Formula; Case; Method; Remark; Result
CH2CHCHC adsorbed on TiN(100) exposing both N and Ti atoms; -; rev-vdW-DF2; -; "net Bader charge on the adsorbate -0.41 e; work function change on adsorption (one adsorbate per 1.07 nm²) 0.24 eV; highest harmonic wavenumber of the adsorbate 3115 cm-1"
OH adsorbed on fluorinated β-Ga2O3(010), with 2.9 terminal F and 8.7 bridging F per nm²; coverage 0.73 per nm², intact; r²SCAN+rVV10; the surface is metastable, as it has a lower form; "net Bader charge on the adsorbate 0.05 e; vacuum level shift on adsorption -0.18 eV; magnitude of the adsorbate's Hirshfeld spin moment 0.93 μB"
SiMe3(NEt2) adsorbed on dried amorphous SiO2, with strained, exposed Si and 1.4 free OH per nm²; coverage 0.69 per nm², intact; r²SCAN+rVV10; "one small patch, and a learned potential made the glass; the surface is metastable, as it has a lower form"; "net Bader charge on the adsorbate 0.09 e; vacuum level shift on adsorption -1.21 eV"
CO2 on the (111) surface of iridium precovered with 5.8 CO species per nm²; 1.03 nm² cell; rev-vdW-DF2; -; "net Bader charge on the adsorbate -0.01 e; work function change on adsorption -0.01 eV; highest harmonic wavenumber of the adsorbate 2345 cm-1"